[PBE+D3(BJ)] AuBr in P42/ncm, gold-site cadmium (CdAu), 1 in 16: largest spin moment on one atom = 0.187 μB
[DFT-PBEsol] Mg2ZnHgSeTe3 in Pm (remark: doubtful: the gap is so narrow that the bands may be inverted): electron effective mass = 0.05 electron masses
[DFT-PBE] C2HfZr in R-3m, (10-10) slab, 5.7 Å film: surface energy = 3.70 J/m²
[HSE06@PBE] K5NaO8Sb2 in P2: calculated band gap = 3.55 eV
[revTPSS] Al2AsSb in R3m, (11-20) slab, 6.2 Å film: electron affinity = 5.07 eV
[PBE+D3(BJ)] BiTe in P-3m1, Sn substituting for Bi (site 1 of 3), 1 in 18: lattice constant a = 4.391 Å, lattice constant c = 24.04 Å, mean distance from the doped site to its 6 nearest neighbours = 3.134 Å, change in volume per atom = -0.326 %
[PET-MAD-S 1.6 (machine-learned potential)] alpha-ThSi2-type LaSi2 in I41/amd, Sr substituting for La, 1 in 10: substitution energy = 0.78 eV
[DFT-PBEsol] B2 AlIr: volume = 13.4 Å³ per atom
[WC] BiMn in P63/mmc, (10-10) slab, 7.5 Å film: density of states within about 0.2 eV of the Fermi level = 0.487 states/eV per atom, spin polarisation near the Fermi level = -15.56 %, largest spin moment on one atom = 3.760 μB
[PBE+D3(BJ)] Cl4MgZn in P2/m, freestanding sheet, 1 layer: mean distance to the nearest neighbour = 2.483 Å, height between the outermost atoms = 2.778 Å, lattice constant a = 3.584 Å, lattice constant b = 6.198 Å
[DFT-HSE06] Cd2SSe in R3m, selenium-site phosphorus (PSe) (site 2 of 2), 12.5% P (remark: doubtful): calculated widest gap near the Fermi level = 1.295 eV
[SevenNet-0 (machine-learned potential)] CoCu5S8 in R-3m: shear modulus (Hill average) = 20.69 GPa, Young's modulus (Hill average) = 58.24 GPa, highest zone-centre vibration of the computed cell = 378.4 cm⁻¹, energy of mixing from Co3S4 and Cu3S4 in the Fd-3m structure = -5.348 meV/atom, Poisson's ratio (Hill average) = 0.407, longitudinal speed of sound in a polycrystal = 5.374 km/s
[MACE-MPA-0 (machine-learned potential)] HfNb2VC4 in R3m, neutral V vacancy, 32-atom cell, from the pure elements: formation energy = 5.12 eV
[PET-OMat-S (machine-learned potential)] hcp Ge, (0001) slab, 10.0 Å film: surface energy = 0.31 J/m²; vs measured: Ge (Fd-3m): surface energy = 1.06 J/m² ({111} implied)
[DFT-PBEsol] KO2Sc in R-3m, (11-20) slab, 4.8 Å film: surface energy = 1.24 J/m²
[DFT-PBEsol] ZrO2 in P42/nmc, neutral Zr vacancy, 24-atom cell, O-rich: formation energy = 6.08 eV
[DFT-PBE] Ge4SiSn3 in P3m1, germanium-site antimony (SbGe) (site 4 of 4), 25% Sb: lattice constant a = 4.444 Å, lattice constant c = 14.11 Å, mean distance from the doped site to its 4 nearest neighbours = 2.759 Å, change in volume per atom = 7.986 %
[DFT-PBE] AgNi4Zn5 in P4/mmm, nickel-site iron (FeNi) (site 2 of 2), 25% Fe: lattice constant a = 2.716 Å, lattice constant c = 17.70 Å, mean distance from the doped site to its 12 nearest neighbours = 2.648 Å, change in volume per atom = 1.018 %
[GFN1-xTB (tight binding)] CSi in Pmm2, carbon-site nitrogen (NC) (next to 4 C), under +2.4% of biaxial strain in the (010) plane, 1 in 16: density of states within about 0.4 eV of the Fermi level = 0.234 states/eV per atom
[HSE06@PBE] HgMgSeTe in R3m, (11-20) slab, 6.7 Å film: calculated band gap = 2.15 eV
[DFT-PBE] Br2CsRb in P4/mmm: elastic constant C44 = 3.90 GPa, Poisson's ratio (Hill average) = 0.287, longitudinal speed of sound in a polycrystal = 2.335 km/s, transverse speed of sound in a polycrystal = 1.277 km/s, elastic Debye temperature = 124.4 K
[DFT-PBE] stishovite (O2Si), (110) slab, 11.9 Å film (remark: doubtful: it includes the strain energy of another functional's geometry): surface energy = 1.18 J/m²; vs measured: O2Si (amorphous): mean surface energy = 0.259 J/m² (296 K, heat of solution)
[DFT-PBEsol] As7Ga3In4 in Cm, gallium-site cadmium (CdGa) (site 3 of 3), 1 in 9: lattice constant a = 7.263 Å, lattice constant b = 4.191 Å, lattice constant c = 24.03 Å, mean distance from the doped site to its 4 nearest neighbours = 2.630 Å, change in volume per atom = 0.625 %
[DFT-PBE] BaPt2Sb6Sr in Amm2: density of states within about 0.4 eV of the Fermi level = 0.486 states/eV per atom, highest zone-centre vibration of the computed cell = 148.6 cm⁻¹, energy of mixing from BaPtSb3 and SrPtSb3 in the I4mm structure = 1.393 meV/atom